Calculations on the complex formed by the boron vacancy and an oxygen-for-nitrogen substitution in BN in F-43m, #216 (most stable configuration of each charge state) with DD-r²SCAN (remark: not checked against measurements) yield a relaxation volume at charge -2, Fermi level at the top of the valence band of 2.0 Å3, a V_rel (q = -2, EF = CBM) of 0.8 Å3, a dΔE_f/dε for (001) in-plane biaxial strain (positive in tension), q = -2, εF = 0 at the VBM of -81 meV/%, a rate of change of the formation energy with uniaxial-stress tensile strain along [110], q = -2, Fermi energy at the valence band edge, lowest value over orientations of -47 meV/% and a maximum strain derivative of the defect formation energy over orientations, uniaxial tension along [110], charge state -2, Fermi level at the VBM of -35 meV/%.
With binary-encounter-Bethe (BEB) theory on Hartree-Fock orbitals with an ωB97M-V threshold, we obtain for gaseous SnOF2 (name: difluorooxotin) (remark: not checked against measurements) a total electron ionization cross section at 12 eV of 0.0663 Å², a total electron ionization cross section at 15 eV of 0.431 Å², a total electron ionization cross section at 20 eV of 1.37 Å², a total electron ionization cross section at 30 eV of 3.37 Å², a total electron ionization cross section at 50 eV of 5.36 Å² and a total electron ionization cross section at 70 eV of 6.12 Å².
Calculations on Ni at the Ir/TiN coincidence phase boundary with (111) planes facing each other and Ti-terminated TiN (area per solute 1.02 nm², supercell with 16:13 surface cells, rotation angle 13.9°, in-plane strains in TiN of 0.8% and 0.8%) with PBEsol (remark: not checked against measurements; an idealized interface, with no sites tried inside the TiN) yield an energy change on moving the solute from a substitutional site in bulk Ir to the most stable segregation site of -0.23 eV.
Calculations on Ru in place of one Ni atom 4.0 Å below the ferromagnetic Ni(111) surface with rev-vdW-DF2 (remark: this method missed its lab check on pure metals) yield a reaction energy for substituting Ru for Ni, consuming solid Ru and forming ferromagnetic solid Ni of 0.52 eV.